Calculated properties

## SnSiO4 (I41/amd)
DD-r2SCANH with spin-orbit coupling results
calculated band gap: 5.77 eV

## zinc fluoride (Pa-3, No. 205)
HSE06 results
calculated band gap: 6.09 eV
measured: ZnF2 (P42/mnm): band gap 7.0 eV

## ZrTiRu2Rh2Al2 (P4mm, No. 99)
HSE06 results
calculated band gap: 0.00 eV

## delafossite LaCuO2
HSEsol results
calculated band gap: 3.85 eV

## Sr2HgS3 (I4/mmm, No. 139)
r2SCAN+rVV10 results
calculated band gap: 0.45 eV

## La2Al2TeSe5 (Amm2, No. 38)
HSE06 results
calculated band gap: 0.87 eV

## Zn3InAlO6 (R3m)
an optimally tuned hybrid with spin-orbit coupling results
calculated band gap: 4.23 eV

## GaAlSe3 (Cc)
DD-r2SCANH with spin-orbit coupling results
calculated band gap: 2.85 eV